First-principles data

Calculations on an O atom (bonded to 1 Ga and 3 Zn at 1.80 to 2.36 Å) in amorphous In-Ga-Zn-O (In:Ga:Zn = 1:1:4) (pristine, quenched model 1) with LAK on r2SCAN geometries (remark: such values missed their lab check; a learned potential made the glass) yield a quadrupole coupling C_Q of ¹⁷O of -3.42 MHz.
Calculations on an O atom (bonded to 1 In, 2 Ga and 1 Zn; 3.78 Å from the defect) at interstitial H (charge +1; as a hydroxyl; nearest metals In at 2.4 Å, In at 2.6 Å, Ga at 2.7 Å, In at 3.1 Å and In at 3.3 Å) in amorphous In-Ga-Zn-O (In:Ga:Zn = 2:2:1) with LAK on r2SCAN geometries (remark: such values missed their lab check; a learned potential made the glass; includes a lasting rearrangement of the glass) yield a quadrupole coupling C_Q of ¹⁷O of -2.16 MHz.
Calculations on an O atom (bonded to 2 In and 1 Ga; 3.64 Å from the defect) at interstitial H (charge -1; as H on metal; nearest metals In at 1.7 Å, Ga at 1.9 Å, Ga at 2.9 Å, In at 3.4 Å and In at 3.5 Å) in InGaZnO4 with an amorphous structure with r²SCAN (remark: such values missed their lab check; a learned potential made the glass; usually not the lowest form at this charge; the sign means little, as η is near 1) yield a quadrupole coupling C_Q of ¹⁷O of 4.28 MHz and a field-gradient asymmetry η of 0.96.
Calculations on an O atom (bonded to 1 In and 3 Zn at 1.94 to 2.08 Å) in amorphous In-Ga-Zn oxide (In:Ga:Zn = 3:1:2) (defect-free, quenched sample 2) with HSE06 on r2SCAN geometries (remark: such values missed their lab check; a learned potential made the glass) yield a quadrupole coupling C_Q of ¹⁷O of 3.07 MHz.
Calculations on an O atom (bonded to 4 Ga; 3.08 Å from the defect) at interstitial H (charge -1; as a hydroxyl; nearest metals Ga at 2.3 Å, Ga at 2.4 Å, In at 2.6 Å, Ga at 2.8 Å and Ga at 3.0 Å) in amorphous In-Ga oxide (In:Ga = 1:5) with r²SCAN (remark: such values missed their lab check; a learned potential made the glass; metals trap two of the electrons, and in HSE06 such forms are almost never as stable as charge +1) yield a quadrupole coupling C_Q of ¹⁷O of -4.19 MHz and a field-gradient asymmetry η of 0.36.
Calculations on an O atom (bonded to 2 In and 1 Ga at 1.84 to 2.20 Å) in amorphous In-Ga oxide (In:Ga = 1:1) (defect-free, quenched sample 4) with r2SCAN with semicore states (remark: such values missed their lab check; a learned potential made the glass) yield a quadrupole coupling C_Q of ¹⁷O of 2.75 MHz.
With r²SCAN, we obtain for an O atom (bonded to 4 In at 2.09 to 2.40 Å) in amorphous In-Ga-Zn-O (In:Ga:Zn = 3:1:1) (pristine, quenched model 4) (remark: such values missed their lab check; a learned potential made the glass) a quadrupole coupling C_Q of ¹⁷O of 2.57 MHz and a field-gradient asymmetry η of 0.78.
Calculations on an O atom (bonded to 1 In and 2 Ga; 2.80 Å from the defect) at interstitial H (charge -1; as H on metal; nearest metals In at 1.8 Å, Ga at 2.3 Å, Ga at 2.7 Å, Zn at 2.8 Å and Zn at 3.0 Å) in amorphous In-Ga-Zn-O (In:Ga:Zn = 4:2:3) with LAK on r2SCAN geometries (remark: such values missed their lab check; a learned potential made the glass; usually not the lowest form at this charge) yield a quadrupole coupling C_Q of ¹⁷O of 4.36 MHz.
Calculations on an O atom (bonded to 2 Ga and 2 Zn; 2.66 Å from the defect) at an O vacancy holding two H (charge +2; as one H on metal and a hydroxyl; the missing O was bonded to 2 Ga and 1 Zn; nearest metals Ga at 1.7 Å, Ga at 2.1 Å, Zn at 2.2 Å, Zn at 3.3 Å and Zn at 3.5 Å) in amorphous Ga-Zn-O with Ga:Zn = 1:1 with r²SCAN (remark: such values missed their lab check; a learned potential made the glass) yield a quadrupole coupling C_Q of ¹⁷O of 2.22 MHz and a field-gradient asymmetry η of 0.80.
Calculations on an O atom (bonded to 2 In and 1 Ga; 3.47 Å from the defect) at an O vacancy (charge 0; the missing O was bonded to 2 In and 1 Ga; nearest metals In at 1.6 Å, In at 1.8 Å, Ga at 2.8 Å, In at 3.2 Å and In at 3.9 Å) in amorphous In-Ga-Zn-O (In:Ga:Zn = 4:1:1) with HSE06 on r2SCAN geometries (remark: such values missed their lab check; a learned potential made the glass; includes a lasting rearrangement of the glass) yield a quadrupole coupling C_Q of ¹⁷O of 5.15 MHz.
Calculations on an O atom (bonded to 4 In; 3.92 Å from the defect) at interstitial H (charge -1; as H on metal; nearest metals In at 1.8 Å, In at 1.8 Å, In at 3.2 Å, In at 3.3 Å and In at 3.5 Å) in amorphous In-Ga-Zn-O (In:Ga:Zn = 10:1:1) with HSE06 on r2SCAN geometries (remark: such values missed their lab check; a learned potential made the glass; usually not the lowest form at this charge; includes a lasting rearrangement of the glass) yield a quadrupole coupling C_Q of ¹⁷O of 3.23 MHz.
Calculations on an O atom (bonded to 3 Ga; 2.58 Å from the defect) at interstitial H (charge -1; as H on metal; nearest metals Ga at 1.6 Å, Ga at 2.5 Å, Ga at 2.6 Å, Ga at 2.8 Å and Ga at 3.7 Å) in Ga2O3 with an amorphous structure with r²SCAN (remark: such values missed their lab check; a learned potential made the glass; usually not the lowest form at this charge; includes a lasting rearrangement of the glass) yield a quadrupole coupling C_Q of ¹⁷O of 4.41 MHz and a field-gradient asymmetry η of 0.78.
Calculations on an O atom (bonded to 3 In and 1 Ga; 3.57 Å from the defect) at interstitial H (charge +1; as a hydroxyl; nearest metals In at 2.6 Å, In at 2.7 Å, In at 2.8 Å, Ga at 2.9 Å and In at 3.5 Å) in amorphous In-Ga-O with In:Ga = 3:1 with r²SCAN (remark: such values missed their lab check; a learned potential made the glass; the sign means little, as η is near 1) yield a quadrupole coupling C_Q of ¹⁷O of -2.32 MHz and a field-gradient asymmetry η of 0.94.
With r²SCAN, we obtain for an O atom (bonded to 2 Ga and 1 Zn; 2.65 Å from the defect) at interstitial H (charge -1; as a hydroxyl; nearest metals Zn at 2.4 Å, Zn at 2.4 Å, Zn at 2.5 Å, Ga at 2.8 Å and In at 3.0 Å) in amorphous In-Ga-Zn-O (In:Ga:Zn = 1:1:2) (remark: such values missed their lab check; a learned potential made the glass; it may ionize in a larger cell; metals trap two of the electrons, and in HSE06 such forms are almost never as stable as charge +1) a quadrupole coupling C_Q of ¹⁷O of -4.01 MHz and a field-gradient asymmetry η of 0.84.
Calculations on an O atom (bonded to 3 In and 1 Zn at 1.96 to 2.27 Å) in amorphous In-Ga-Zn-O (In:Ga:Zn = 2:1:1) (pristine, quenched model 7) with HSE06 on r2SCAN geometries (remark: such values missed their lab check; a learned potential made the glass) yield a quadrupole coupling C_Q of ¹⁷O of 2.23 MHz.
With LAK on r2SCAN geometries, we obtain for an O atom (bonded to 1 Ga and 2 Zn at 1.84 to 1.95 Å) in amorphous In-Ga-Zn-O (In:Ga:Zn = 1:3:2) (pristine, quenched model 5) (remark: such values missed their lab check; a learned potential made the glass) a quadrupole coupling C_Q of ¹⁷O of 3.57 MHz.
Calculations on an O atom (bonded to 2 In and 1 Ga; 3.27 Å from the defect) at an O vacancy (charge 0; the missing O was bonded to 3 In and 1 Zn; nearest metals In at 1.7 Å, In at 1.8 Å, In at 2.7 Å, Zn at 2.7 Å and In at 3.6 Å) in amorphous In-Ga-Zn oxide (In:Ga:Zn = 5:1:3) with r²SCAN (remark: such values missed their lab check; a learned potential made the glass) yield a quadrupole coupling C_Q of ¹⁷O of 3.54 MHz and a field-gradient asymmetry η of 0.44.
With LAK on r2SCAN geometries, we obtain for an O atom (bonded to 4 In; 2.46 Å from the defect) at an O vacancy holding one H (charge -1; as H on metal; the missing O was bonded to 3 In and 1 Zn; nearest metals Zn at 1.8 Å, In at 1.8 Å, In at 2.2 Å, Zn at 2.9 Å and In at 3.2 Å) in amorphous In-Zn-O with In:Zn = 2:1 (remark: such values missed their lab check; a learned potential made the glass; it may ionize in a larger cell; metals trap two of the electrons, and in HSE06 such forms are almost never as stable as charge +1) a quadrupole coupling C_Q of ¹⁷O of 2.67 MHz.
With HSE06 on r2SCAN geometries, we obtain for an O atom (bonded to 4 Zn; 3.40 Å from the defect) at interstitial H (charge -1; as H on metal; nearest metals Zn at 1.7 Å, In at 1.8 Å, In at 2.7 Å, Zn at 3.3 Å and In at 3.4 Å) in amorphous In-Ga-Zn-O (In:Ga:Zn = 1:3:6) (remark: such values missed their lab check; a learned potential made the glass; usually not the lowest form at this charge) a quadrupole coupling C_Q of ¹⁷O of -1.89 MHz.
Calculations on an O atom (bonded to 2 In, 1 Ga and 1 Zn at 1.87 to 2.31 Å) in amorphous In-Ga-Zn oxide (In:Ga:Zn = 1:4:1) (defect-free, quenched sample 2) with HSE06 on r2SCAN geometries (remark: such values missed their lab check; a learned potential made the glass; the sign means little, as η is near 1) yield a quadrupole coupling C_Q of ¹⁷O of 2.41 MHz.
Calculations on an O atom (bonded to 2 In and 2 Ga; 3.87 Å from the defect) at interstitial H (charge +1; as a hydroxyl; nearest metals Ga at 2.5 Å, Ga at 2.5 Å, In at 2.6 Å, Ga at 2.9 Å and Ga at 3.3 Å) in amorphous In-Ga-Zn-O (In:Ga:Zn = 1:2:1) with r²SCAN (remark: such values missed their lab check; a learned potential made the glass) yield a quadrupole coupling C_Q of ¹⁷O of 3.09 MHz and a field-gradient asymmetry η of 0.09.
Calculations on an O atom (bonded to 1 In, 2 Ga and 1 Zn; 3.22 Å from the defect) at an O vacancy (charge 0; the missing O was bonded to 1 In, 1 Ga and 2 Zn; nearest metals Zn at 1.5 Å, Ga at 1.7 Å, In at 1.9 Å, Zn at 2.6 Å and Zn at 3.6 Å) in amorphous In-Ga-Zn-O (In:Ga:Zn = 2:1:2) with HSE06 on r2SCAN geometries (remark: such values missed their lab check; a learned potential made the glass) yield a quadrupole coupling C_Q of ¹⁷O of -3.28 MHz.
Calculations on an O atom (bonded to 3 In and 1 Zn; 3.61 Å from the defect) at interstitial H (charge -1; as H on metal; nearest metals Zn at 1.7 Å, Zn at 1.7 Å, Zn at 1.8 Å, In at 2.9 Å and Zn at 3.3 Å) in amorphous In-Ga-Zn-O (In:Ga:Zn = 5:1:6) with HSE06 on r2SCAN geometries (remark: such values missed their lab check; a learned potential made the glass; usually not the lowest form at this charge; includes a lasting rearrangement of the glass) yield a quadrupole coupling C_Q of ¹⁷O of 2.02 MHz.
With r²SCAN, we obtain for an O atom (bonded to 1 In and 3 Zn; 2.91 Å from the defect) at interstitial H (charge +1; as a hydroxyl; nearest metals Zn at 2.2 Å, In at 2.5 Å, In at 2.5 Å, Zn at 2.7 Å and In at 2.8 Å) in amorphous In-Zn-O with In:Zn = 5:1 (remark: such values missed their lab check; a learned potential made the glass) a quadrupole coupling C_Q of ¹⁷O of -2.65 MHz and a field-gradient asymmetry η of 0.29.